Calculated properties

Within r2SCAN meta-GGA, KHgVO₄ (Cmcm, orthorhombic) is found to have a shear modulus of 15.6 GPa and a Young's modulus of 42 GPa.

Within r2SCAN meta-GGA, La₂HgBi₄ (I-4m2, tetragonal) (no spin) is found to have a shear modulus of 21 GPa and a Young's modulus of 57 GPa.

GdIr2Pt3 (P6/mmm) was studied in r2SCAN meta-GGA, where its shear modulus equals 87 GPa and its Young's modulus equals 231 GPa.

AuMo₂S₄Br (Cmm2, orthorhombic) was studied in r2SCAN+rVV10, where its shear modulus equals 21 GPa and its Young's modulus equals 55 GPa.

Within r2SCAN+rVV10, sodium ozonide (NaO₃) (Imm2, orthorhombic) is found to have a shear modulus of 13 GPa and a Young's modulus of 35 GPa.

Within r2SCAN meta-GGA, CsNaS (P4/nmm, tetragonal) is found to have a shear modulus of 11.8 GPa and a Young's modulus of 30 GPa.

Within r2SCAN meta-GGA, Re₄Os₅Pd (Amm2, orthorhombic) is found to have a shear modulus of 235 GPa and a Young's modulus of 589 GPa.

Within r2SCAN meta-GGA, CaNb₂O₄ (Pmc2₁, orthorhombic) is found to have a shear modulus of 77 GPa and a Young's modulus of 200 GPa.